Calculated properties

r²SCAN run on LaOsGe₃ (I4mm) finished: net magnetization = 0.00 μB/atom